DFT-PBE run on ordered AlP0.25As0.75 (space group Cm, #8), Al_P[0] center (site 2 of 2), 32-site supercell finished: average nearest-neighbor outward relaxation at the defect site = 0.156 Å, maximum host-atom displacement = 0.183 Å
DFT-r2SCAN run on Y3Pd4 (space group R-3, #148), Pd_Y[0] center, 28-site supercell finished: average nearest-neighbor outward relaxation at the defect site = -0.125 Å, maximum host-atom displacement = 0.441 Å
DFT-PBE run on ordered Zr0.5Ti0.5Si2 (space group F222, #22), V_Si[0] center (next to 9 Si, 2 Ti and 3 Zr), 36-site supercell finished: average nearest-neighbor outward relaxation at the defect site = -0.012 Å, maximum host-atom displacement = 0.093 Å
DFT-PBEsol run on ordered BeSiAs1.5P0.5 (space group Pm, #6), V_As[0] center (site 2 of 3), 32-site supercell finished: average nearest-neighbor outward relaxation at the defect site = 0.046 Å, maximum host-atom displacement = 0.433 Å
DFT-PBEsol run on WO3 (space group P4/mmm, #123), V_W[0] center, 32-atom supercell at +2% (001) epitaxial strain finished: average nearest-neighbor outward relaxation at the defect site = 0.065 Å, maximum host-atom displacement = 0.145 Å
DFT-PBEsol run on ordered Sc0.5Ga0.25Al0.25N (space group I-4, #82), V_Sc[0] center (site 2 of 2), 32-site supercell finished: average nearest-neighbor outward relaxation at the defect site = 0.422 Å, maximum host-atom displacement = 0.437 Å
DFT-PBEsol run on Ta2NbWC4 (space group P3m1, #156), Nb_Ta[0] center (site 1 of 2), 32-site supercell finished: average nearest-neighbor outward relaxation at the defect site = 0.009 Å, maximum host-atom displacement = 0.009 Å
DFT-PBEsol run on HgZn2SeTe2 (space group P3m1), neutral Te vacancy (next to 3 Hg and 1 Zn), 24-atom cell finished: average nearest-neighbor outward relaxation at the defect site = -0.390 Å, maximum host-atom displacement = 0.723 Å
DFT-PBEsol run on Ca3Ag3AsP2 (space group P3, #143), V_Ca[0] center, 27-site supercell finished: average nearest-neighbor outward relaxation at the defect site = -0.039 Å, maximum host-atom displacement = 0.107 Å
PBE+D3(BJ) run on ordered SnS1.5Te0.5 (space group P3m1, #156), Sn_S[0] center (site 2 of 3), 24-site supercell finished: average nearest-neighbor outward relaxation at the defect site = -0.033 Å, maximum host-atom displacement = 0.311 Å
DFT-PBE run on ordered Ge0.75Si0.25O2 (space group P2/m, #10), V_Ge[0] center (site 1 of 2), 48-site supercell finished: average nearest-neighbor outward relaxation at the defect site = 0.070 Å, maximum host-atom displacement = 0.101 Å
DFT-PBE run on ordered ZnS0.6Se0.2Te0.2 (space group Cm, #8), Se_S[0] center (site 3 of 3), 30-site supercell finished: average nearest-neighbor outward relaxation at the defect site = 0.089 Å, maximum host-atom displacement = 0.112 Å
DFT-r2SCAN run on WMo7N8 (space group Pmm2), neutral Mo vacancy (site 1 of 5), 32-atom cell finished: average nearest-neighbor outward relaxation at the defect site = 0.041 Å, maximum host-atom displacement = 0.192 Å
DFT-r2SCAN run on ordered Sn0.25Ge0.125Si0.625 (space group P-42m, #111), V_Si[0] center (next to 1 Ge, 1 Si and 2 Sn), 32-site supercell finished: average nearest-neighbor outward relaxation at the defect site = -0.168 Å, maximum host-atom displacement = 0.440 Å
PBE+D3(BJ) run on RuBr3 (space group P63/mcm, #193), V_Ru[0] center, 24-site supercell finished: average nearest-neighbor outward relaxation at the defect site = -0.055 Å, maximum host-atom displacement = 0.250 Å
DFT-PBEsol run on Ba2Hf7O16 (space group R-3), neutral Hf vacancy (6-fold site), 25-atom cell finished: average nearest-neighbor outward relaxation at the defect site = 0.210 Å, maximum host-atom displacement = 0.240 Å
DFT-PBE run on PtCuAl3 (space group P3m1), neutral Cu vacancy, 30-atom cell finished: average nearest-neighbor outward relaxation at the defect site = -0.044 Å, maximum host-atom displacement = 0.113 Å
DFT-PBE run on ordered Sn0.125Si0.875 (space group P-43m, #215), Si_Sn[0] center, 32-site supercell finished: average nearest-neighbor outward relaxation at the defect site = -0.171 Å, maximum host-atom displacement = 0.171 Å
r2SCAN+D3(BJ) run on Hf3S5Se (space group P3m1, #156), V_S[0] center (site 2 of 5), 36-site supercell finished: average nearest-neighbor outward relaxation at the defect site = 0.072 Å, maximum host-atom displacement = 0.073 Å
DFT-r2SCAN run on cubic La2O3 (space group Ia-3), neutral La vacancy (site 2 of 2), 40-atom cell finished: average nearest-neighbor outward relaxation at the defect site = 0.490 Å, maximum host-atom displacement = 0.508 Å
rev-vdW-DF2 run on MoVS2Se2 (space group P-6m2), neutral V vacancy, 24-atom cell finished: average nearest-neighbor outward relaxation at the defect site = 0.036 Å, maximum host-atom displacement = 0.048 Å
DFT-r2SCAN run on MoAl5 (space group R-3c), neutral Al vacancy (next to 9 Al and 3 Mo), 48-atom cell finished: average nearest-neighbor outward relaxation at the defect site = -0.043 Å, maximum host-atom displacement = 0.124 Å
DFT-PBEsol run on L12 Fe3Pt (space group Pm-3m, #221), V_Pt[0] center, 32-site supercell finished: average nearest-neighbor outward relaxation at the defect site = -0.058 Å, maximum host-atom displacement = 0.058 Å
DFT-PBEsol run on InGa4Al2Sb7 (space group Cm, #8), Ga_Al[0] center (site 1 of 2), 42-site supercell finished: average nearest-neighbor outward relaxation at the defect site = -0.016 Å, maximum host-atom displacement = 0.016 Å